| Compound | Space group | System | Functional | Remark | Result |
|---|---|---|---|---|---|
| zircon (ZrSiO4) | - | neutral O vacancy | r2SCAN with the RPA's correction | - | formation energy of a neutral vacancy of the highest-electronegativity element, including the random phase approximation correction 6.16 eV |
| K2TiSi3O9 | R3 | - | r²SCAN | - | depth of the hole polaron level 2.73 eV; hole self-trapping energy 1.141 eV |
| La3 Lu1 Se6 | Pnnm | - | r²SCAN | - | shear modulus 32 GPa; Young modulus 81 GPa |
| Ga2 Mn5 Si1 | I4/mmm | - | r²SCAN | - | density ρ 7.15 g/cm³; formation energy with respect to competing phases 47 meV/atom; energy of cohesion 3.52 eV per atom; electronic DOS g(E_F) 0.45 per eV per atom |
| stannite-type Cu2HgSnSe4 | - | - | r2SCAN+rVV10 | - | E_f -0.3 eV per atom |
| Ba16 Cu32 O31 S1 | Imm2 | - | HSE | - | net magnetization 0.0 Bohr magnetons per atom |
| O4 Sc2 Zn1(310) surface | Fd-3m | - | r²SCAN | - | surface energy γ 1.5 J m⁻² |
| B2 Bi1 Lu1 O6(01-12) surface | R-3 | - | r2SCAN+rVV10 | - | surface energy γ 1.0 J m⁻² |
| Al4 Cd1 P4 Se1 | R3m | - | the study of doping limits (r2SCAN+rVV10, against HSE06's band edges) | - | n-type doping limit below the conduction band minimum 0.17 eV; lowest Fermi level attainable by p-type doping, referenced to the VBM 0.67 eV |
| alpha-boric oxide(01-11) surface | - | - | r²SCAN | - | IP 8.5 eV |
| Ba2 Se4 Si1 | P2_1/m | - | G0W0 with spin-orbit coupling | - | calculated E_g 3.9 eV |
| Cs6 Mg1 Te4 | P6_3mc | - | r2SCAN+rVV10 | - | shear modulus 6 GPa; Young modulus 16 GPa |
| Ba1 In1 Nb1 O6 Sr1 | F-43m | - | r²SCAN | - | average volume per atom 14 A^3/atom |
| Al36 Mn1 Ti36 Zr35 | R-3m | - | r²SCAN | the magnetic order is undecided | maximum local magnetic moment 3.93 μ_B; saturation magnetic polarisation J_s 0.02 T; spin polarization ratio at the Fermi energy (absolute value) 0.00 % |
| Cr1 In1 O3 | R3c | - | HSE | - | calculated E_g 3.4 eV |
| In1 Pd2 Sr1 | P6_3/mmc | - | r²SCAN | - | average volume per atom 24 A^3/atom |
| Co5Al4Si | P4/mmm | - | r²SCAN | - | average volume per atom 11 A^3/atom |
| C1 Hf1 Ta1 | P3m1 | - | r²SCAN | - | calculated E_g 0.0 eV |
| MoSb7As24Te48 | Cm | - | HSE | - | calculated E_g 0.5 eV |
| ordered BeTe0.5Se0.5 | I-42d | - | r2SCAN+rVV10 | - | net magnetization 0.0 Bohr magnetons per atom |
| Al1 C3 Zr4 | P6_3/mmc | neutral Al vacancy, in the aluminum-rich limit | r²SCAN | - | energy of formation 2.4 eV |
| mitrofanovite Pt3Te4 | R-3m | (0001) surface | r2SCAN+D4 | - | surface energy γ 0.3 J m⁻² |
| CdFeO3 | Pnma | (001) surface | r²SCAN | - | workfunction 6.0 eV |
| Mg2 Mn1 Nb2 O8 | C2/c | - | HSE | - | maximum local magnetic moment 4.23 μ_B; saturation magnetic polarisation J_s 0.00 T; energy of the lowest non-ferromagnetic order relative to the ferromagnetic state -6 meV per magnetic atom |